Calculated properties

- tetragonal ScZrGe (No. 139): DFT-r2SCAN interband ε2 (3 eV) 14, interband ε2 (5 eV) 8.6
- monoclinic Na3Mn2CrS6 (No. 12): DFT-HSE06 computed least direct gap 1.08 eV
- CsLiGeP2 (C2/m): r2SCAN+rVV10 band centre from the valence band top (filled shells, P 3p) -2.47 eV
- Cu3MoO3F3 (R3): DFT-r2SCAN mean Bader basin volume (Cu) 12.2 Å³, mean Bader basin volume (Mo) 9.1 Å³, mean Bader basin volume (O) 11.8 Å³, mean Bader basin volume (F) 12.9 Å³